{"formula": "diamond cubic Si", "sg": "Fd-3m", "case": "In on Si's site next to interstitial Fe, charge 0, spin 3/2, about C2v symmetry, nucleus: Si with 4 Si at 2.34 to 2.36 Å, 4.57 Å from the atom with the most spin, mean of 4 alike", "xc": "HSE", "remark": "the isotropic part lacks core polarization", "weakest principal silicon-29 hyperfine coupling [MHz]": -3.74, "intermediate-magnitude principal value of the ²⁹Si hyperfine tensor [MHz]": -3.86, "²⁹Si principal hyperfine coupling constant of largest magnitude [MHz]": -5.27}